According to GGA-PBEsol, La3ScO (Pm-3m) (remark: without LO-TO splitting) has a top optical phonon of 320 cm⁻¹.

According to vdW-DF3-opt1, L12 ZrAl3 (Pm-3m) (at 3 GPa) (remark: without LO-TO splitting) has a top optical phonon of 339 cm⁻¹.

According to r²SCAN, KLaS2 (R-3m) (remark: without LO-TO splitting) has a top optical phonon of 244 cm⁻¹.

According to rVV10, AlInSi2S6 (Cm) (+1.2% uniaxial strain along [100]) (remark: without LO-TO splitting) has a top optical phonon of 553 cm⁻¹.

According to SevenNet-l3i5 (machine-learned potential), Cd3Zn4O7 (R3m) (remark: without LO-TO splitting) has a top optical phonon of 541 cm⁻¹.

At the GGA-PBEsol level, Lu3NbO7 (Cmcm) (remark: without LO-TO splitting) shows a top optical phonon of 910 cm⁻¹.

At the GGA-PBEsol level, BaMgOPo (P6_3mc) (+2% biaxial strain in the (0001) plane) (remark: without LO-TO splitting) shows a top optical phonon of 616 cm⁻¹.

At the LDA level, SrSn5 (P6/mmm) (on the lattice of SrIn5) (remark: without LO-TO splitting) shows a top optical phonon of 156 cm⁻¹.

At the HSE06 level, CoPt3Si8 (Pm-3m) (remark: without LO-TO splitting) shows a top optical phonon of 439 cm⁻¹.

According to PET-OMAD-S (machine-learned potential), Zr2VB4 (Immm) (-1.2% biaxial strain in the (001) plane) (remark: without LO-TO splitting) has a top optical phonon of 899 cm⁻¹.

At the GGA-PBEsol level, MgHgSn2P4 (I-4) (-0.8% uniaxial strain along [001]) (remark: without LO-TO splitting) shows a top optical phonon of 362 cm⁻¹.

At the PET-OMAD-S (machine-learned potential) level, Ba2Ag2Al (Immm) (on the lattice of Sr2Ag2Al) (remark: without LO-TO splitting) shows a top optical phonon of 255 cm⁻¹.

At the GGA-PBEsol level, In4Al3As2Sb5 (R3m) (+3% uniaxial strain along [0001]) (remark: without LO-TO splitting) shows a top optical phonon of 331 cm⁻¹.

According to SevenNet-0 (machine-learned potential), CdZn3S3Se (R3m) (remark: without LO-TO splitting) has a top optical phonon of 295 cm⁻¹.

At the r²SCAN level, SrRuHgH6 (R3m) (remark: without LO-TO splitting) shows a top optical phonon of 1878 cm⁻¹.

According to r²SCAN, CsK2InCl6 (R3) (-1% biaxial strain in the (0001) plane) (remark: without LO-TO splitting) has a top optical phonon of 267 cm⁻¹.